Computed values

Q: What does DD-PBE0 on HSE06 geometries give for Ni_{C} in diamond (C) (charge -2, spin 1, about C3v symmetry, nucleus: C with 3 C at 1.48 Å and 1 Ni at 1.77 Å, 1.77 Å from the atom with the most spin)?
A: The isotropic ¹³C hyperfine coupling a is -5.95 MHz, the axial ¹³C hyperfine coupling b (A∥ = a + 2b) is 0.86 MHz and the net spin on the atom (in its Voronoi cell) is 0.014 electrons.

Task: estimate the HSE06 result for the N_{C}-Mg_{Si} complex in 4H-CSi (4H polytype, charge 0, spin 1/2, on the hexagonal site of C and the quasi-cubic site of Si, about C1 symmetry, nucleus: C with 3 Si at 1.85 to 1.87 Å and 1 Mg at 2.18 Å, with the most spin).
Answer: isotropic ¹³C hyperfine coupling a 45.7 MHz, axial ¹³C hyperfine coupling b (A∥ = a + 2b) 51.4 MHz, net spin on the atom (in its Voronoi cell) 0.546 electrons, net s spin on the atom (in its PAW sphere) 0.016 electrons and net p spin on the atom (in its PAW sphere) 0.289 electrons